DFT results

## the gas-phase reaction La(iPr)3 → La(iPr)2 + iPr
a collision-limit estimate on PBE0-D3(BJ) results
remark: not checked against measurements
log10 of an upper bound on the high-pressure rate constant in s⁻¹ (200 °C): -6.5
log10 of an upper bound on the high-pressure rate constant in s⁻¹ (300 °C): -1.9
log10 of an upper bound on the high-pressure rate constant in s⁻¹ (400 °C): 1.4

## gas-phase reaction W(OH)6 → W(OH)5 + OH
a collision-limit estimate on ωB97M-V//PBE0-D3(BJ) results
remark: not checked against measurements
log10 of an upper bound on the high-pressure rate constant in s⁻¹ (200 °C): -15.3
log10 of an upper bound on the high-pressure rate constant in s⁻¹ (300 °C): -9.4
log10 of an upper bound on the high-pressure rate constant in s⁻¹ (400 °C): -5.3